| Crystal | System | Theory | Remark | Result |
|---|---|---|---|---|
| the reaction NH2* → NH* + H* on Ru(0001) | - | harmonic transition-state theory on rev-vdW-DF2 | this method missed its lab check on barriers | log10 of the forward rate coefficient in s⁻¹ at 200 °C 7.2; log10 of the forward rate coefficient in s⁻¹ at 300 °C 8.2; log10 of the forward rate coefficient in s⁻¹ at 400 °C 9.0; log10 of the reverse reaction rate per site in s⁻¹ at unit coverages and 300 °C 1.4 |
| the reaction MoF6* → MoF5* + F* on Mo(110) precovered with 10.7 F per nm² | 1.12 nm² cell | harmonic transition-state theory on r²SCAN+rVV10//rev-vdW-DF2 | the same calculation in rev-vdW-DF2 missed its lab check on clean surfaces' barriers; the layer rearranges into a higher form than its reference, and a lower one may exist; the layer has a lower arrangement that the search missed; DFT didn't follow the whole path; may be too fast, as any rise to the separated fragments isn't counted | log10 of the forward rate coefficient in s⁻¹ at 200 °C 10.1; log10 of the forward rate coefficient in s⁻¹ at 300 °C 10.4; log10 of the forward rate coefficient in s⁻¹ at 400 °C 10.7 |